Simulation summary

| formula | system | theory | remark | result |
|---|---|---|---|---|
| nitrided SiO2 on Si(001) | Si dangling bond (backed by three Si, a model of the Pb1 centre) with added H near the interface, 0.6 Å into the Si from interface 2 | r2SCAN | one site in one model; a lower structure may be missing; the same calculation in HSE06 missed its lab check | passivation reaction energy referenced to molecular H2 (E_F at Si mid-gap, negative = exothermic) -1.18 eV |
| an O vacancy with added 2 H near the interface of amorphous HfO2 on amorphous In3GaZn2O8 | 0.5 Å into the amorphous In3GaZn2O8 from interface 2 | HISS | one site in one model; the defect moves or rebonds away from this site; a lower structure may be missing; the passivant doesn't stay bonded at the defect; its depth differs with its charge; not checked against measurements | defect passivation energy, H2 molecule reference, mid-gap Fermi level of amorphous In3GaZn2O8 (negative = energy released) -2.80 eV |
| O-deficient site (V_O) with added H close to the a-Al2O3/a-InGaZn4O7 interface | 0.7 angstroms inside the Al2O3 (amorphous) from interface 1 | r2SCAN | one site in one model; includes a wider rearrangement of the stack; a lower structure may be missing; the passivant doesn't stay bonded at the defect; its depth differs with its charge; not checked against measurements | defect passivation energy, H2 molecule reference, mid-gap Fermi level of amorphous InGaZn4O7 (negative = energy released) -1.69 eV |
| an O vacancy with added H near the interface of amorphous HfO2 on monolayer WSe2 | 2.0 Å into the amorphous HfO2 from interface 1 | HSE06+D3(BJ) | one site in one model; the defect moves or rebonds away from this site; includes a wider rearrangement of the stack; a lower structure may be missing; the passivant doesn't stay bonded at the defect; a nearby site is lower; a lower state of another sort isn't counted; an unsure charge correction; not checked against measurements | passivation reaction energy (negative if exothermic) exchanging atoms with H2 molecules (Fermi level at mid-gap of monolayer WSe2) -0.34 eV |
| C dangling bond (backed by three C, a C on a Si site of the top layer) with added H near the interface of SiO2 on the polar faces of 4H-SiC (model 4) | 1.1 Å deep in 4H-SiC, interface 1, Si-face (0001) 4H-SiC/SiO2 | HISS | one site in one model; a lower structure may be missing; the same calculation in HSE06 missed its lab check | reaction energy of defect passivation against molecular H2, with the Fermi level half the band gap above the 4H-SiC valence band edge (positive if endothermic, negative if exothermic) -1.87 eV |
| defect complex V_O + 2 H near the heterointerface of an amorphous Al2O3 film on amorphous InGa3Zn2O8 | 1.2 angstroms inside the Al2O3 (amorphous) from interface 1 | r2SCAN | one site in one model; a nearby site is lower; a lower state of another sort isn't counted; includes a wider rearrangement of the stack; a lower structure may be missing; the passivant doesn't stay bonded at the defect; its depth differs with its charge; not checked against measurements | defect passivation energy, H2 molecule reference, mid-gap Fermi level of amorphous InGa3Zn2O8 (negative = energy released) -2.19 eV |
| V_O with added H near the a-SiO2/a-InGaZnO4 interface (model 2) | 6.4 angstroms inside the InGaZnO4 (amorphous) from interface 2 | r2SCAN | one site in one model; includes a wider rearrangement of the stack; a lower structure may be missing; the passivant doesn't stay bonded at the defect; not checked against measurements | defect passivation energy, H2 molecule reference, mid-gap Fermi level of amorphous InGaZnO4 (negative = energy released) -1.24 eV |
| an O vacancy with added H near the interface of amorphous HfO2 on amorphous InGa3Zn2O8 | 0.7 Å into the amorphous InGa3Zn2O8 from interface 2 | r2SCAN | one site in one model; a lower structure may be missing; the passivant doesn't stay bonded at the defect; a nearby site is lower; a lower state of another sort isn't counted; includes a wider rearrangement of the stack; its depth differs with its charge; not checked against measurements | defect passivation energy, H2 molecule reference, mid-gap Fermi level of amorphous InGa3Zn2O8 (negative = energy released) -1.12 eV |